{"formula": "Ti2V2SSe7", "sg": "#156", "case": "at the lattice parameters of Ti2Mo2SSe7", "xc": "r2SCAN+D3(BJ)", "spin polarisation near the Fermi level [%]": 10.41, "largest spin moment on one atom [μB]": 1.143}
{"formula": "MgHg2S3", "sg": "Cm", "xc": "hybrid DFT (HSE06)", "energy relative to the Imm2 order [meV/atom]": 1.966}
{"formula": "Cs2CaPb2Te4", "sg": "#12", "xc": "DFT-LDA", "theoretical smallest direct gap [eV]": 0.753}
{"formula": "Mg2CuAl", "sg": "P63/mmc", "xc": "DFT (r2SCAN)", "formation energy [eV/atom]": -0.09}
{"formula": "W3MoO12", "sg": "I4mm", "xc": "hybrid DFT (HSE06)", "remark": "doubtful", "hole mass (harmonic mean over directions) [m_e]": 1.516}
{"formula": "C16H12N8Se2", "sg": "P-1", "case": "at 3 GPa", "xc": "HSE06+D3", "theoretical band gap [eV]": 2.74}
{"formula": "NbCo3Al2", "sg": "#123", "xc": "DFT (r2SCAN)", "reflectance at 589 nm [%]": 53.18, "refractive index at 589 nm": 3.321, "extinction coefficient at 589 nm": 3.115, "refractive index at 193 nm": 1.702, "extinction coefficient at 193 nm": 2.316}
{"formula": "Cl", "sg": "#64", "xc": "r2SCAN+D3(BJ)", "theoretical band gap [eV]": 2.74}
{"formula": "CuZr", "sg": "#8", "xc": "DFT (r2SCAN)", "theoretical band gap [eV]": 0.00}
{"formula": "LaYSn2Sb2O12", "sg": "#157", "case": "(0001) biaxial strain, ε = +1.5%", "xc": "AM05", "theoretical smallest direct gap [eV]": 2.002}
{"formula": "ZrRe2Pd9", "sg": "#123", "xc": "DFT (r2SCAN)", "net magnetic moment [μB/atom]": 0.53}
{"formula": "FeAlSi", "sg": "#12", "xc": "MACE-MPA-0 (machine-learned potential)", "remark": "without LO-TO splitting", "highest zone-center phonon frequency [cm-1]": 351}
{"formula": "C2H4N2Se2", "sg": "#14", "case": "0.5 GPa", "xc": "HSE06+D3", "theoretical band gap [eV]": 2.63}
{"formula": "RaIrPdSe6", "sg": "#187", "xc": "hybrid DFT (HSE06)", "remark": "doubtful: the cell's symmetry or starting geometry may have kept it from a lower structure", "density of states within about 0.2 eV of the Fermi level [states/eV per atom]": 0.316}
{"formula": "Ba4SbTe2I", "sg": "#139", "xc": "PET-MAD-S 1.6+D3(BJ) (machine-learned potential)", "remark": "without LO-TO splitting", "highest zone-center phonon frequency [cm-1]": 132}
{"formula": "ZrVN2", "sg": "#156", "case": "(0001) biaxial strain, ε = +1%", "xc": "DFT (PBEsol)", "volume [Å³/atom]": 10.2}
{"formula": "C6H8Tl2O4", "sg": "P-1", "xc": "rVV10", "remark": "doubtful", "hole mass (harmonic mean over directions) [m_e]": 2.116}
{"formula": "Ag2ZnAl2S5", "sg": "#8", "xc": "DFT (PBEsol)", "volume [Å³/atom]": 20.4}
{"formula": "ScSnCl5", "sg": "Immm", "xc": "WC", "hole mass (harmonic mean over directions) [m_e]": 0.698}
{"formula": "LaLuGeN2O2", "sg": "#156", "xc": "WC", "volume [Å³/atom]": 16.3}
{"formula": "IrMn", "sg": "#123", "case": "(001) biaxial strain, ε = +1.5%", "xc": "DFT (PBEsol)", "remark": "doubtful", "magnetocrystalline anisotropy (positive for an easy axis) [meV/atom]": 0.390, "magnetocrystalline anisotropy per volume (positive for an easy axis) [MJ/m³]": 4.854}
{"formula": "K2TeO2F4", "sg": "I4/m", "xc": "hybrid DFT (HSE06)", "theoretical smallest direct gap [eV]": 5.489, "shear modulus (Hill average) [GPa]": 7.91, "Young's modulus (Hill average) [GPa]": 20.49, "elastic constant C11 [GPa]": 23.46, "elastic constant C12 [GPa]": 10.56, "elastic constant C13 [GPa]": 12.47}
{"formula": "Ti3RuCoCu", "sg": "#139", "case": "(001) biaxial strain, ε = +0.75%", "xc": "DFT (r2SCAN)", "strain normal to the (001) plane [%]": -0.873}
{"formula": "Pr2Fe2O3Se2", "sg": "I4/mmm", "case": "-1.5% biaxial strain in the (001) plane", "xc": "PET-OMat-S (machine-learned potential)", "volume [Å³/atom]": 17.6}